First-principles data

With r²SCAN+rVV10//rev-vdW-DF2, we obtain for the reaction Ir(acac)(CO)2* → Ir(CH3C(O)CC(CH3)O)(CO)2* + H* on Ir(211) precovered with 1.6 acac per nm² (1.82 nm² cell, acac: acetylacetonate) (remark: the same calculation in rev-vdW-DF2 missed its lab check on clean surfaces' barriers; the layer has a lower arrangement that the search missed; the layer rearranges into a higher form than its reference, and a lower one may exist; the search may have missed a lower arrangement of the layer) an Ea,app (from the gas-phase reactant) of -3.65 eV and a transition-state energy relative to that on the clean surface, both referenced to the gas phase of 0.35 eV. With rev-vdW-DF2, we obtain for the reaction Rh(acac)(cod)* → Rh(cyclo[CCH2CH2CHCHCH2CH2CH])(acac)* + H* on Rh(211) precovered with 7.9 NH per nm² (1.78 nm² cell, acac: acetylacetonate, cod: 1,5-cyclooctadiene) (remark: this method missed its lab check on clean surfaces' barriers; the surface itself rearranges; the layer rearranges into a higher form than its reference, and a lower one may exist; any barrier to entering the layer is left out) an Ea,app (from the gas-phase reactant) of -0.04 eV. Calculations on the dissociation of adsorbed (CH3)3CNH2 into adsorbed (CH3)3CNH and H on Mo(110) at an EtCp precoverage of 2.3 nm⁻² (1.75 nm² cell) with optB88-vdW//rev-vdW-DF2 (remark: the same calculation in rev-vdW-DF2 missed its lab check on clean surfaces' barriers; any barrier to entering the layer is left out) yield an Ea,app (from the gas-phase reactant) of -0.15 eV. With optB88-vdW//rev-vdW-DF2, we obtain for the reaction Ru(CH2CHCHCH2)(PhEt)* → Ru(cyclo[C(CHCH3)CHCHCHCHCH])(CH2CHCHCH2)* + H* on Ru(0001) precovered with 5.0 O per nm² (1.59 nm² cell, PhEt: ethylbenzene) (remark: the same calculation in rev-vdW-DF2 missed its lab check on clean surfaces' barriers) an Ea,app (from the gas-phase reactant) of -2.12 eV and a transition-state energy relative to that on the clean surface, both referenced to the gas phase of 0.62 eV.